reactant complex of the gas-phase oxidative addition TaHCp2 + Si2H6 → TaH(SiH3)2Cp2, spin triplet by ωB97M-V//ωB97X-D3(BJ) (remark: not checked against measurements; strong spin-orbit coupling is left out) => enthalpy at 298 K relative to the separated reactants -14.5 kJ/mol
product complex of the gas-phase ligand exchange Al(C2H5)2(CH3) + Al(CH3)3 → Al(C2H5)(CH3)2 + Al(C2H5)(CH3)2, singlet state by r2SCAN-D4//ωB97X-D3(BJ) (remark: not checked against measurements) => enthalpy at 298 K relative to the separated reactants -98.5 kJ/mol
gas-phase adduct of MoOCl2F2 with HF preceding protonolysis to MoOClF3 and HCl, singlet state by PW6B95-D3(BJ)//ωB97X-D3(BJ) (remark: not checked against measurements) => enthalpy at 298 K relative to the separated reactants -26.4 kJ/mol
reactant adduct in the vapor-phase ligand-exchange step Pt(CH2CHCH2)2 + BH3 → PtH(CH2CHCH2) + BH2CH2CHCH2, singlet state by PBE0-D3(BJ)//ωB97X-D3(BJ) (remark: not checked against measurements) => enthalpy at 298 K relative to the separated reactants -51.5 kJ/mol
pre-reactive complex in the gas-phase reaction of ZrCl4 with CH3C(O)OH forming Zr(CH3C(O)O)Cl3 and HCl, singlet state by PW6B95-D3(BJ)//ωB97X-D3(BJ) (remark: not checked against measurements) => enthalpy at 298 K relative to the separated reactants -80.1 kJ/mol
post-reactive complex for SiBr4 + Al(C2H5)3 → SiBr3CH2CH3 + Al(C2H5)2Br (ligand exchange, gas phase), singlet state by ωB97M-V//ωB97X-D3(BJ) (remark: not checked against measurements) => enthalpy at 298 K relative to the separated reactants -163.3 kJ/mol
post-reaction adduct of the vapor-phase protonolysis WBr5 + HN(CH3)2 → W(N(CH3)2)Br4 + HBr, doublet state by PBE0-D3(BJ)//ωB97X-D3(BJ) (remark: not checked against measurements; strong spin-orbit coupling is left out) => enthalpy at 298 K relative to the separated reactants -27.2 kJ/mol
post-reactive complex for WH3(O)Cl + AlH3 → WH4(O) + AlH2Cl (ligand exchange, gas phase), singlet state by PBE0-D3(BJ)//ωB97X-D3(BJ) (remark: not checked against measurements) => enthalpy at 298 K relative to the separated reactants -161.7 kJ/mol
intermediate complex in the gas-phase insertion reaction of TiF4 with GeH2 forming Ti(GeH2F)F3, off-pathway species, S = 0, with both reactant-side and product-side bonds by r2SCAN-D4//ωB97X-D3(BJ) (remark: not checked against measurements) => enthalpy at 298 K relative to the separated reactants -75.6 kJ/mol
the reactant complex of the gas-phase abstraction W(CH3)6 + CH3 → W(CH2)(CH3)5 + CH4, doublet by r2SCAN-D4//ωB97X-D3(BJ) (remark: not checked against measurements) => enthalpy at 298 K relative to the separated reactants -0.6 kJ/mol
reactant complex of the gas-phase reaction Ru(cyclo[CHCHCHCHN])(EtCp) + Si(NH2)4 → Ru(cyclo[CHCHCHCHN])(NH2) + Si(NH2)3(cyclo[C(CH2CH3)CHCHCHCH]), singlet; second reactant: a molecular model of an amino group; surface modeled: silicon nitride by PW6B95-D3(BJ)//ωB97X-D3(BJ) (remark: not checked against measurements) => enthalpy at 298 K relative to the separated reactants -26.8 kJ/mol
product complex of the gas-phase protolysis Rh(MeCp)(chd) + HBr → Rh(chd)Br + MeCpH, singlet; MeCpH: 1-methylcyclopentadiene, chd: 1,3-cyclohexadiene by ωB97M-V//ωB97X-D3(BJ) (remark: not checked against measurements) => enthalpy at 298 K relative to the separated reactants -33.0 kJ/mol
the reactant complex of the gas-phase abstraction Ta(N(CH3)2)5 + H → Ta(CH3NCH2)(N(CH3)2)4 + H2, doublet by PW6B95-D3(BJ)//ωB97X-D3(BJ) (remark: not checked against measurements) => enthalpy at 298 K relative to the separated reactants -56.3 kJ/mol
the reactant complex of the gas-phase ligand exchange ScBr3 + In(CH3)3 → Sc(CH3)Br2 + In(CH3)2Br, singlet by ωB97M-V//ωB97X-D3(BJ) (remark: not checked against measurements) => enthalpy at 298 K relative to the separated reactants -87.5 kJ/mol
the product complex of the gas-phase protolysis MoHCp(CO)3 + N2H4 → MoH(NH2NH)(CO)3 + CpH, singlet by ωB97M-V//ωB97X-D3(BJ) (remark: not checked against measurements) => enthalpy at 298 K relative to the separated reactants 109.6 kJ/mol
intermediate of the gas-phase oxidative addition Rh(EtCp) + GeH4 → RhH(EtCp)(GeH3), triplet spin state, new bonds formed and old bonds not yet broken by ωB97M-V//ωB97X-D3(BJ) (remark: not checked against measurements) => enthalpy at 298 K relative to the separated reactants -104.9 kJ/mol
product complex for the gas-phase abstraction reaction Al(CH3)3 + O → Al(CH2)(CH3)2 + OH, spin triplet by ωB97M-V//ωB97X-D3(BJ) (remark: not checked against measurements) => enthalpy at 298 K relative to the separated reactants -228.0 kJ/mol
the product complex of the gas-phase protolysis Co(CH2CHCH2)(CO)3 + CH3CH(CH3)OH → Co(CH3CH(CH3)O)(CO)3 + CH3CHCH2, singlet by PBE0-D3(BJ)//ωB97X-D3(BJ) (ωB97X-V for some structures) (remark: not checked against measurements) => enthalpy at 298 K relative to the separated reactants 29.7 kJ/mol
product complex of the gas-phase abstraction Rh(MeCp)(chd) + O → Rh(cyclo[CH2CHCHCHCHCH])(MeCp) + OH, triplet; chd: 1,3-cyclohexadiene by PW6B95-D3(BJ)//ωB97X-D3(BJ) (remark: not checked against measurements) => enthalpy at 298 K relative to the separated reactants -255.6 kJ/mol
reactant complex of the gas-phase abstraction Hf(N(CH3)2)3Cp + CH3 → Hf(CH3NCH2)(N(CH3)2)2Cp + CH4, doublet state by PW6B95-D3(BJ)//ωB97X-D3(BJ) (remark: not checked against measurements) => enthalpy at 298 K relative to the separated reactants -10.9 kJ/mol
product complex of the gas-phase ligand exchange Sb(N(CH3)2)3 + SiH2Cl2 → Sb(N(CH3)2)2Cl + SiH2ClN(CH3)2, singlet state by PW6B95-D3(BJ)//ωB97X-D3(BJ) (remark: not checked against measurements) => enthalpy at 298 K relative to the separated reactants -89.1 kJ/mol
post-reactive complex for Si(CH3)(OCH3)3 + Al(CH3)3 → Si(CH3)2(OCH3)2 + Al(CH3O)(CH3)2 (ligand exchange, gas phase), singlet state by r2SCAN-D4//ωB97X-D3(BJ) (remark: not checked against measurements) => enthalpy at 298 K relative to the separated reactants -120.2 kJ/mol
product complex of the gas-phase protolysis W((CH3)3CN)2(N(CH3)2)2 + HI → W((CH3)3CN)2(N(CH3)2)I + HN(CH3)2, singlet state by ωB97M-V//ωB97X-D3(BJ) (remark: not checked against measurements) => enthalpy at 298 K relative to the separated reactants -128.2 kJ/mol
post-reaction adduct of the gas-phase exchange reaction TaBr5 + Al(N(CH3)2)3 → Ta(N(CH3)2)Br4 + Al(N(CH3)2)2Br, singlet state by PBE0-D3(BJ)//ωB97X-D3(BJ) (remark: not checked against measurements) => enthalpy at 298 K relative to the separated reactants -210.6 kJ/mol